DFT results

[r2SCAN+rVV10] Li7F [No. 166]: rms Fermi velocity = 7.78 10⁵ m/s, ωp,min over all directions = 0.24 eV, maximum plasma frequency over all directions = 6.65 eV, largest minus smallest principal plasma frequency = 6.41 eV
[DFT-r2SCAN] Fe2VSi [Fm-3m]: rms Fermi velocity = 4.12 10⁵ m/s
[DFT-r2SCAN] NbFeP [No. 62]: rms Fermi velocity = 2.49 10⁵ m/s
[DFT-r2SCAN] YRuGa3 [Pm-3m]: rms Fermi velocity = 4.80 10⁵ m/s